Simulation summary

## In-site-doped InSb (F-43m) with 4.5×10²⁰ Cd atoms per cm³ (3.12% of that sublattice), neutral dopant repeated periodically, cell clamped at the dopant-free r2SCAN+rVV10 lattice, SO coupling ignored
HSE06 on r²SCAN geometries results
remark: this method missed its lab check
increase in the optical gap ΔEg,opt (undoped host, rigid bands, equal hole density): 0.402 eV
optical effective mass m*_opt (undoped host, rigid bands, same hole concentration): 0.370 m₀
bare plasma energy for the same number of holes in the rigid bands of the undoped host: 1.30 eV

## In-site-doped InSb (F-43m) with 4.5×10²⁰ Ca atoms per cm³ (3.12% of that sublattice), neutral dopant repeated periodically, cell clamped at the dopant-free r2SCAN+rVV10 lattice, SO coupling ignored
TASK on r²SCAN geometries results
remark: the same calculation in HSE06 missed its lab check
optical band gap widening: 0.476 eV
optical effective mass of the valence-band holes: 0.416 m₀
unscreened Drude plasma energy: 1.22 eV

## Ca-substituted GaAs (F-43m, Ga-site dopant fraction 6.25%, dopant concentration 1.4×10²¹ cm⁻³), periodic dopants in charge state q = 0, undoped lattice parameters from r2SCAN, w/o SOC
LAK on r²SCAN geometries results
remark: the same calculation in HSE06 missed its lab check
increase in the optical gap ΔEg,opt (undoped host, rigid bands, equal hole density): 0.627 eV
optical effective mass m*_opt (undoped host, rigid bands, same hole concentration): 0.453 m₀
bare plasma energy for the same number of holes in the rigid bands of the undoped host: 2.05 eV

## Cd-site-doped CdTe (F-43m) with 2.3×10²⁰ Al atoms per cm³ (1.56% of that sublattice), neutral dopant repeated periodically, cell clamped at the dopant-free r2SCAN+rVV10 lattice, SO coupling ignored
LAK on r²SCAN geometries results
remark: the same calculation in HSE06 missed its lab check
absorption-edge blueshift of the pristine host in the rigid-band approximation (RBA) at equivalent electron doping: 0.819 eV
optical effective mass m*_opt from rigidly filling the undoped host's conduction band with as many electrons: 0.276 m₀
unscreened ħω_p (undoped host, rigid bands, same electron concentration): 1.06 eV

## CdTe (F-43m) with As on 6.25% of the Te sites (9.0×10²⁰ cm⁻³), periodic array of neutral dopants, at the undoped r2SCAN+rVV10 lattice, no spin-orbit coupling
TASK on r²SCAN geometries results
remark: the same calculation in HSE06 missed its lab check
increase in the optical gap ΔEg,opt (undoped host, rigid bands, equal hole density): 0.362 eV
optical effective mass m*_opt (undoped host, rigid bands, same hole concentration): 0.640 m₀
bare plasma energy for the same number of holes in the rigid bands of the undoped host: 1.39 eV

## InGaZnO4 (R3m) with Sn on 6.25% of the Zn sites (7.7×10²⁰ cm⁻³), crystal with Ga and Zn in separate layers, periodic array of neutral dopants, at the undoped r2SCAN lattice, no spin-orbit coupling
r²SCAN results
remark: the same calculation in HSE06 missed its lab check
absorption-edge blueshift of the pristine host in the rigid-band approximation (RBA) at equivalent electron doping: 1.439 eV
optical effective mass m*_opt from rigidly filling the undoped host's conduction band with as many electrons: 0.498 m₀
unscreened ħω_p (undoped host, rigid bands, same electron concentration): 2.06 eV

## γ-polytype InSe (R3m) where As occupies 3.12% of the Se sites, dopant density 5.3 × 10²⁰ cm⁻³, bulk layered crystal, periodic neutral dopants, site beside 3 In (lower half of its layer, along z), undoped r2SCAN+rVV10 lattice, site symmetry 3m, no SOC
r²SCAN on r²SCAN+rVV10 geometries results
remark: the same calculation in HSE06 missed its lab check; another form is close in energy, and other methods may prefer it
increase in the optical gap ΔEg,opt (undoped host, rigid bands, equal hole density): 0.611 eV
optical effective mass m*_opt (undoped host, rigid bands, same hole concentration): 0.548 m₀
bare plasma energy for the same number of holes in the rigid bands of the undoped host: 1.16 eV

## Al-substituted ZnSe (F-43m, Zn-site dopant fraction 6.25%, dopant concentration 1.4×10²¹ cm⁻³), periodic dopants in charge state q = 0, undoped lattice parameters from r2SCAN, w/o SOC
r²SCAN results
remark: the same calculation in HSE06 missed its lab check; the sampled k-points may miss some valleys
increase in the absorption threshold energy on adding the same number of electrons to the undoped host in jellium: 1.451 eV
optical effective mass for the same electron doping modelled by a uniform neutralising background instead of dopants: 0.407 m₀
unscreened Drude plasma energy with the dopants replaced by jellium at the same free-electron density: 2.16 eV

## In-site-doped InSb (F-43m) with 4.5×10²⁰ Hg atoms per cm³ (3.12% of that sublattice), neutral dopant repeated periodically, cell clamped at the dopant-free r2SCAN+rVV10 lattice, SO coupling ignored
r²SCAN results
remark: the same calculation in HSE06 missed its lab check
increase in the optical gap ΔEg,opt (undoped host, rigid bands, equal hole density): 0.404 eV
optical effective mass m*_opt (undoped host, rigid bands, same hole concentration): 0.375 m₀
bare plasma energy for the same number of holes in the rigid bands of the undoped host: 1.29 eV

## crystalline germanium (Fd-3m) with 3.4×10²⁰ cm⁻³ of cadmium impurities occupying 0.781% of the lattice sites, periodic dopants in the neutral charge state, undoped r2SCAN lattice vectors, spin-orbit effects omitted, bottom of the conduction band taken at L
TASK on r²SCAN geometries results
remark: the same calculation in HSE06 missed its lab check
absorption-edge blueshift for the pristine host with as many holes and a uniform compensating background: 0.668 eV
hole optical effective mass (undoped host, same hole concentration, jellium background): 0.268 m₀
unscreened plasma energy of the undoped host at the same hole concentration with a jellium background: 1.87 eV